Computed values

According to DFT-LDA, FeMnS2 (P-4m2) has a DOS within ~0.2 eV of E_F of 1.100 states/eV per atom, an average band velocity magnitude at E_F of 2.166 10⁵ m/s, a spin polarization around the Fermi energy of -26.36 % and a largest atomic spin magnetic moment of 0.355 Bohr magnetons.
According to HSE06 hybrid DFT, Ni2La3S6 (I4/mmm) (+2.4% biaxial strain in the (001) plane) (remark: doubtful: this method may have relaxed the cell to another structure than the given one) has a DOS within ~0.4 eV of E_F of 0.175 states/eV per atom.
At the HSE06 hybrid DFT level, Au4Ti (I4/m) (-1.5% uniaxial strain along [110]) shows a volume per atom of 16.8 A^3/atom.
According to r2SCAN meta-GGA, FeNiPt2 (P-1) has a computed band gap of 0.00 eV.
At the HSE06 hybrid DFT level, TaLaBa2O6 (R-3) (-1.5% biaxial strain in the (11-20) plane) shows a c-axis length of 14.57 Å, a crystallographic density D_x of 7.252 g cm⁻³ and a ⟨d_NN⟩ of 2.170 Å.
According to r2SCAN meta-GGA, SnCd5Se4Te2 (Pmm2) has an E_form of -0.33 eV per atom.
According to MACE-MPA-0+D3(BJ) (machine-learned potential), SiNH6F (R3m) (at 0.5 GPa) has a volume per atom of 10.0 A^3/atom.
At the r2SCAN meta-GGA level, VNbO4 (Cmm2) (spins parallel) (remark: doubtful: the cell isn't fully relaxed) shows a DOS within ~0.4 eV of E_F of 0.384 states/eV per atom, a spin polarization around the Fermi energy of 94.71 % and a largest atomic spin magnetic moment of 1.775 Bohr magnetons.
According to r2SCAN meta-GGA, PbAgCs2Br5Cl (I4mm) has a C33 of 44.22 GPa, a C44 of 9.65 GPa, a Hill-averaged Poisson ratio of 0.322, a v_L (polycrystal) of 2.905 km/s, a polycrystalline transverse sound velocity of 1.488 km/s and a Debye temperature derived from elastic moduli of 151.7 K.
According to r2SCAN meta-GGA, CdLiBN2 (I-4m2) has a C13 of 70.82 GPa, a C33 of 148.8 GPa, a C44 of 9.78 GPa, a Hill-averaged Poisson ratio of 0.393, a v_L (polycrystal) of 5.496 km/s and a polycrystalline transverse sound velocity of 2.308 km/s.
At the LDA+SOC level, FeHg (P4/mmm) (remark: not the ground state) shows a DOS within ~0.4 eV of E_F of 1.762 states/eV per atom, a largest atomic spin magnetic moment of 2.496 Bohr magnetons and a largest orbital moment magnitude on any atom of 0.146 Bohr magnetons.
At the mBJ level, PbFCl-type lanthanum fluoride sulfide (-0.5% biaxial strain in the (001) plane) shows a hole effective mass (harmonic mean over directions) of 1.408 mₑ.
At the r2SCAN-L level, PuAsTe (P4/nmm) shows a magnetic moment of 1.56 μ_B/atom.
According to r2SCAN+D3(BJ), TiHf3Se5Te3 (P3m1) (+2.4% uniaxial strain along [1-100]) has an average strain perpendicular to the loading direction of -0.447 %.
According to MACE-MPA-0 (machine-learned potential), Ni2CoSi6 (I4/mmm) has an E_form of -0.42 eV per atom.
According to DFT (PBEsol), Cu12AgNiGe2 (Imm2) (-2.4% biaxial strain in the (001) plane) has a DOS within ~0.4 eV of E_F of 0.336 states/eV per atom, a total energy per atom referenced to zero strain of 11.15 meV/atom and a mean in-plane stress σ_∥ (positive = tensile) of -5.991 GPa.
According to MACE-MPA-0 (machine-learned potential), CrRh (Pm-3m) has a volume per atom of 14.1 A^3/atom.
According to r2SCAN meta-GGA, Sc6Bi2SbTe3 (C2/m) (-3% biaxial strain in the (001) plane) has a maximum first-shell bond length around bismuth of 2.936 Å and a strain perpendicular to the (001) plane of 3.082 %.
According to HSE06 hybrid DFT, Ni4PdCoPt2Si4 (Amm2) has a volume per atom of 12.1 A^3/atom.
At the GAM level, Ir4MnGe6 (I-42m) (on the lattice of MnCo4Ge6) shows a DOS within ~0.4 eV of E_F of 0.203 states/eV per atom, a spin polarization around the Fermi energy of -26.72 % and a largest atomic spin magnetic moment of 4.166 Bohr magnetons.
At the HSE06 hybrid DFT level, Ti5Mo3 (P4/mmm) shows an E_form of 0.00 eV per atom.
According to DFT (PBEsol), InHg2CuS4 (Pmn2_1) has a volume per atom of 23.0 A^3/atom.
At the MACE-MPA-0 (machine-learned potential) level, Al3GaN2P2 (P3m1) (+1.5% biaxial strain in the (11-20) plane) shows a volume per atom of 15.8 A^3/atom.
According to DFT (PBEsol), C2Si3 (Imma) (remark: doubtful) has a DOS within ~0.2 eV of E_F of 0.213 states/eV per atom.